Computed values

SrAuSn2Si (I4mm) by rev-vdW-DF2 → density of states within about 0.2 eV of the Fermi energy 0.274 states/eV per atom, G_H 17.27 GPa, Young's modulus E in the Hill approximation 47.12 GPa, C11 70.32 GPa, C12 59.03 GPa, C13 44.56 GPa
Al2RuTi (#225), on the lattice of TiAgAl2 by WC → density of states within about 0.2 eV of the Fermi energy 1.166 states/eV per atom, Fermi-surface average of v_F 2.309 10⁵ m/s, spin polarisation near the Fermi level 60.85 %, maximum local spin moment 0.424 μB
Ba2N2H (#15), -2% biaxial strain in the (001) plane by r²SCAN → density of states within about 0.2 eV of the Fermi energy 0.358 states/eV per atom, strain-induced change in total energy 2.694 meV/atom, mean in-plane stress σ_∥ (positive = tensile) -1.206 GPa
ZnGaTa4C2 (#187) by r2SCAN+D3(BJ)-ATM+SOC → density of states within about 0.2 eV of the Fermi energy 0.350 states/eV per atom
ZnPtHf4 (#65) by TM → density of states within about 0.2 eV of the Fermi energy 0.632 states/eV per atom
NbTa2C3 (#71) by GGA-PBEsol → density of states within about 0.2 eV of the Fermi energy 0.313 states/eV per atom, G_H 224.0 GPa, Young's modulus E in the Hill approximation 549.9 GPa, free-carrier plasma energy averaged over all directions 7.409 eV, ⟨ρλ⟩ (orientational average) 7.936 10⁻¹⁶ Ω m², Poisson's ratio ν_H in the Hill approximation 0.228
Y3Ni2Ag (P4/mmm) by SCAN → density of states within about 0.2 eV of the Fermi energy 0.712 states/eV per atom
InAu2BaS4 (#23) by WC → density of states within about 0.2 eV of the Fermi energy 0.337 states/eV per atom
CuAl (#191), +1.2% uniaxial strain along [1-100] by LDA → density of states within about 0.2 eV of the Fermi energy 0.295 states/eV per atom, strain-induced change in total energy 0.907 meV/atom, tension-positive uniaxial stress 1.862 GPa
BaAs2N (#12) by GGA-PBEsol → density of states within about 0.2 eV of the Fermi energy 0.115 states/eV per atom, G_H 20.30 GPa, Young's modulus E in the Hill approximation 53.36 GPa, Poisson's ratio ν_H in the Hill approximation 0.314, polycrystalline P-wave velocity 3.663 km s⁻¹, transverse sound velocity v_t of the polycrystalline aggregate 1.905 km s⁻¹
Sn2GePb5 (#35), +3% biaxial strain in the (001) plane by HSE03 → density of states within about 0.2 eV of the Fermi energy 0.175 states/eV per atom, strain-induced change in total energy 9.122 meV/atom, mean in-plane stress σ_∥ (positive = tensile) 1.199 GPa
Pt2MoW (#25) by HSE → density of states within about 0.2 eV of the Fermi energy 0.409 states/eV per atom, Fermi-surface average of v_F 5.439 10⁵ m/s
Al4NAs3 (#38), +3% biaxial strain in the (010) plane by GGA-PBEsol (remark: doubtful: the average over energy may be far from the value at the Fermi level itself, and can even change the other way) → density of states within about 0.2 eV of the Fermi energy 0.150 states/eV per atom
Sc5Co4Ni (P4/mmm) by HSE → density of states within about 0.2 eV of the Fermi energy 0.336 states/eV per atom, spin polarisation near the Fermi level 14.43 %, maximum local spin moment 1.494 μB
VTaSi2P2 (#99), on the lattice of TaVSi2As2 by GGA-PBEsol → density of states within about 0.2 eV of the Fermi energy 0.300 states/eV per atom
ZnPb2SSe2 (#164) by TM → density of states within about 0.2 eV of the Fermi energy 0.011 states/eV per atom